First-principles data

An O atom (neighbours In at 2.00 Å (which has 5 O), In at 2.09 Å (5 O), In at 2.12 Å (6 O)) in amorphous multicomponent oxide with In, Ga and Zn cations in a mole ratio of 10:1:1 (defect-free, quenched sample 7, 1 eV broadening, energy scale calibrated to ZnO's measured peak) was studied in LAK with a full core hole on r2SCAN geometries (remark: not checked against measurements; a learned potential made the glass), where its cross section at the 1st of 4 maxima in the O K-edge NEXAFS spectrum equals 0.96 Mb, its O K-edge XAS peak cross-section (peak 2 of 4) equals 0.60 Mb, its photoabsorption cross-section σ at the 3rd of 4 O K-edge peaks equals 0.52 Mb and its σ_abs at the 4th of 4 O K-edge maxima equals 0.49 Mb.

Within r2SCAN with a full core hole, an O atom (neighbours Ga at 1.84 Å (which has 4 O), Ga at 1.87 Å (4 O), Ga at 1.95 Å (5 O)) in gallium zinc oxide (amorphous, 2 Ga per 1 Zn) (defect-free, quenched sample 4, 1 eV broadening, energy scale calibrated to ZnO's measured peak) (remark: not checked against measurements; a learned potential made the glass) is found to have a cross section at the 1st of 2 maxima in the O K-edge NEXAFS spectrum of 1.18 Mb and an O K-edge XAS peak cross-section (peak 2 of 2) of 1.00 Mb.

An O atom (neighbours Ga at 1.81 Å (which has 4 O), Zn at 1.90 Å (4 O), Zn at 1.95 Å (4 O)) in amorphous InGaZnO4 of low density (5.24 g/cm³) (defect-free, quenched sample 6, 1 eV broadening, energy scale calibrated to ZnO's measured peak) was studied in r2SCAN with a full core hole (remark: not checked against measurements; a learned potential made the glass), where its cross section at the 1st of 3 maxima in the O K-edge NEXAFS spectrum equals 1.08 Mb, its O K-edge XAS peak cross-section (peak 2 of 3) equals 0.59 Mb and its photoabsorption cross-section σ at the 3rd of 3 O K-edge peaks equals 0.54 Mb.

An O atom (neighbours Ga at 1.83 Å (which has 4 O), Zn at 1.91 Å (4 O), In at 2.08 Å (5 O)) in amorphous In-Ga-Zn oxide (In:Ga:Zn = 2:1:3) (defect-free, quenched sample 3, 1 eV broadening, energy scale calibrated to ZnO's measured peak) was studied in r2SCAN with a full core hole (remark: not checked against measurements; a learned potential made the glass), where its cross section at the 1st of 3 maxima in the O K-edge NEXAFS spectrum equals 1.18 Mb, its O K-edge XAS peak cross-section (peak 2 of 3) equals 0.87 Mb and its photoabsorption cross-section σ at the 3rd of 3 O K-edge peaks equals 0.43 Mb.

Within r2SCAN with a full core hole, an O atom (neighbours Ga at 1.84 Å (which has 4 O), Ga at 1.85 Å (5 O), Ga at 1.95 Å (5 O)) in indium gallium oxide (amorphous, 1 In per 5 Ga) (defect-free, quenched sample 2, 1 eV broadening, energy scale calibrated to ZnO's measured peak) (remark: not checked against measurements; a learned potential made the glass) is found to have a cross section at the 1st of 3 maxima in the O K-edge NEXAFS spectrum of 1.36 Mb, an O K-edge XAS peak cross-section (peak 2 of 3) of 0.87 Mb and a photoabsorption cross-section σ at the 3rd of 3 O K-edge peaks of 0.47 Mb.

An O atom (neighbours In at 1.99 Å (which has 4 O), In at 2.15 Å (5 O), In at 2.21 Å (5 O); 1.94 Å from the defect) at an O vacancy (charge +2; the missing O was bonded to 3 In; nearest metals In at 1.9 Å, In at 2.0 Å, In at 2.2 Å, In at 3.7 Å and In at 3.9 Å) in indium zinc oxide (amorphous, 5 In per 1 Zn) (1 eV broadening, energy scale calibrated to ZnO's measured peak) was studied in r2SCAN with half a core hole (remark: not checked against measurements; a learned potential made the glass), where its cross section at the 1st of 3 maxima in the O K-edge NEXAFS spectrum equals 1.04 Mb, its O K-edge XAS peak cross-section (peak 2 of 3) equals 0.79 Mb and its photoabsorption cross-section σ at the 3rd of 3 O K-edge peaks equals 0.70 Mb.

An O atom (neighbours Ga at 2.03 Å (which has 6 O), In at 2.06 Å (6 O), In at 2.14 Å (6 O), In at 2.65 Å (6 O)) in indium gallium oxide (amorphous, 2 In per 1 Ga) (defect-free, quenched sample 3, 1 eV broadening, energy scale calibrated to ZnO's measured peak) was studied in r2SCAN with a full core hole (remark: not checked against measurements; a learned potential made the glass), where its cross section at the 1st of 3 maxima in the O K-edge NEXAFS spectrum equals 0.72 Mb, its O K-edge XAS peak cross-section (peak 2 of 3) equals 0.80 Mb and its photoabsorption cross-section σ at the 3rd of 3 O K-edge peaks equals 1.00 Mb.

An O atom (neighbours Ga at 1.84 Å (which has 5 O), Ga at 1.87 Å (4 O), Zn at 2.33 Å (6 O)) in amorphous In-Ga-Zn oxide (In:Ga:Zn = 1:2:1) (defect-free, quenched sample 7, 1 eV broadening, energy scale calibrated to ZnO's measured peak) was studied in r2SCAN with half a core hole (remark: not checked against measurements; a learned potential made the glass), where its cross section at the 1st of 2 maxima in the O K-edge NEXAFS spectrum equals 1.11 Mb and its O K-edge XAS peak cross-section (peak 2 of 2) equals 1.18 Mb.